{"formula": "SrAg", "sg": "Pnma", "case": "r2SCAN structure, axes b < c < a", "xc": "HSE06 + Boltzmann transport with a constant mean free path", "remark": "the same calculation in r2SCAN missed its lab check", "initial slope dρ_H/dB of the ordinary Hall resistivity for B ∥ a at 295 K (negative if electron-like) [×10⁻¹⁰ m³/C]": 3.46, "ordinary low-field Hall coefficient RH for B ∥ b at 295 K (negative for electrons) [×10⁻¹⁰ m³/C]": -2.43, "low-field ordinary RH (295 K, H ∥ c) [×10⁻¹⁰ m³/C]": -0.117, "ordinary Hall effect (OHE) coefficient averaged over orientations at 295 K (weak field, negative for electrons) [×10⁻¹⁰ m³/C]": 0.303}
{"formula": "reaction Cu(hfac)2* → Cu(CF3C(O)CC(CF3)O)(hfac)* + H* on Al-terminated θ-CuAl2(001) precovered with 15.9 Al per nm²", "case": "1.83 nm² cell, hfac: hexafluoroacetylacetonate", "xc": "harmonic transition-state theory on optB88-vdW//rev-vdW-DF2", "remark": "the same calculation in rev-vdW-DF2 missed its lab check on clean surfaces' barriers; it may split as it lands; only an estimate, as no saddle converged; may be too fast, as any rise to the separated fragments isn't counted", "base-10 logarithm of the forward reaction rate constant in s⁻¹ at 200 °C": -10.9, "base-10 logarithm of the forward reaction rate constant in s⁻¹ at 300 °C": -6.7, "base-10 logarithm of the forward reaction rate constant in s⁻¹ at 400 °C": -3.6}
{"formula": "α-cristobalite SiO₂(101) surface with 4.9 OCH₃ groups per nm²", "case": "surface C atom (bonded to 3 H and O; level with the surface's top heavy atom; one of 8 alike)", "xc": "r2SCAN+rVV10", "r(C-H) [Å]": 1.09, "r(C-O) [Å]": 1.43}
{"formula": "N on O's site in a stack of amorphous HfO2 between TiN(001) electrodes with 5.2 more O per nm²", "case": "9.5 Å from the electrode's outer plane at interface 1, in the amorphous HfO2, at a site bonded to 4 Hf, 8.6×10¹³ per cm²", "xc": "HSE06 hybrid DFT", "remark": "one site in one model; includes a wider rearrangement of the stack; not checked against measurements", "formation energy with EF at the electrode Fermi level, relative to N₂ and O₂ molecules [eV]": 4.42}
{"formula": "diamond cubic silicon", "case": "Zn at an interstitial site, defect conc. 1E20/cm³, charge 0", "xc": "PBEsol (partly with r2SCAN force constants) + T-matrix and Boltzmann transport", "remark": "the same calculation in r2SCAN missed its lab check; from a small supercell, whose images affect the defect strongly", "300 K lattice thermal conductivity with phonon MFPs boundary-limited to 20 nm [W m⁻¹ K⁻¹]": 11.4, "300 K lattice thermal conductivity with phonon MFPs boundary-limited to 100 nm [W m⁻¹ K⁻¹]": 20.3, "300 K lattice thermal conductivity with phonon MFPs boundary-limited to 1000 nm [W m⁻¹ K⁻¹]": 31.4}
{"formula": "adsorbed NH₃ on fluorinated bixbyite-phase In₂O₃(111) with an F density of 10.1 nm⁻²", "case": "adsorbed without dissociation, 0.56/nm²", "xc": "r2SCAN+rVV10", "remark": "one of several forms of this termination; a bond of the surface opens", "surface preparation energy (distortion to the adsorption geometry) [eV]": 0.51, "E(adsorbate in adsorbed geometry) − E(relaxed free adsorbate) [eV]": 0.02, "interaction energy between the deformed adsorbate and the deformed surface [eV]": -2.32, "nonlocal correlation contribution to the adsorption energy (dispersion) [eV]": -0.18, "ΔE_ZPE on adsorption [eV]": 0.14, "harmonic wavenumber of the highest-frequency adsorbate mode [cm⁻¹]": 3579}
{"formula": "hawleyite (cadmium sulfide)", "case": "Mo at an interstitial site, at the chemical-potential limit giving the lowest formation energy, Δμ(Mo) = 0 eV (elemental reference)", "xc": "r2SCAN with HSE06 band edges", "remark": "a lower state may be missing; not checked against measurements", "formation energy E_f of the defect with charge +2 for a Fermi level at the top of the valence band [eV]": 0.71, "formation energy E_f of the defect with charge +1 for a Fermi level at the top of the valence band [eV]": 2.16}
{"formula": "amorphous HfO2 with 6.7 OH per nm²", "case": "O atom (in C5HF6O2; bonded to C; accepting an H bond from O) of reacted hexafluoroacetylacetone (enol) (split into C5HF6O2 (on Hf) and H (on O)), coverage 0.84 per nm²", "xc": "r2SCAN ΔSCF on r2SCAN+rVV10 geometries", "remark": "its lab check passed, but had no case like this; one small patch, and a learned potential made the glass; other products may be lower", "EB(O 1s) (adsorbate-free surface E_vac = 0, calibrated to one experimental line) [eV]": 536.40, "O 1s chemical shift referenced to the substrate's own O 1s line [eV]": 2.05, "initial-state O 1s chemical shift referenced to the substrate signal [eV]": 1.38, "final-state contribution to the O 1s core-level shift relative to the substrate peak [eV]": 0.67}
{"formula": "uncovered (111) face of CoSi₂ with a terminal silicon–cobalt–silicon trilayer", "case": "C atom (bonded to O and Co, and to Co of the surface) of intact adsorbed CoCp(CO)2, adsorbed at a surface density of 0.91 × 10¹⁴ per cm²", "xc": "PBEsol ΔSCF on r2SCAN+rVV10 geometries", "remark": "not checked against measurements; partly dissociated, with a bond stretched by over 18%", "C 1s core-level shift relative to C bonded to O and Co in gas-phase CoCp(CO)2, after adding the work function of the adsorbate-free surface [eV]": -1.79}
{"formula": "gas-phase reaction SnH3(NiPr2) → SnH4 + iPrN=CMe2", "xc": "CCSD(T)//PBE0-D3(BJ)", "remark": "not checked against measurements", "enthalpy of reaction at 298 K [kJ mol⁻¹]": 53.3}
{"formula": "wurtzite AlN with Ca on 25% of the cation sites and Hf on 25% of the cation sites", "case": "stress-free, one quasi-random Al24Ca12Hf12N48 cell, lowest unconstrained path found for polarization reversal in 48 formula units", "xc": "HSE06 on r2SCAN+rVV10 geometries", "calculated band gap (at the transition state) [eV]": 2.5}
{"formula": "Al(N(CH₃)₃)_ads → Al_ads + N(CH₃)₃_ads on Al₃Ti(110) (Al termination)", "xc": "harmonic transition-state theory on optB88-vdW//rev-vdW-DF2", "remark": "the same calculation in rev-vdW-DF2 missed its lab check on barriers", "base-10 logarithm of the forward reaction rate constant in s⁻¹ at 200 °C": 8.7, "base-10 logarithm of the forward reaction rate constant in s⁻¹ at 300 °C": 9.6, "base-10 logarithm of the forward reaction rate constant in s⁻¹ at 400 °C": 10.2, "log10 of the reverse rate constant in s⁻¹ at 300 °C, per site at unit coverages": 7.9}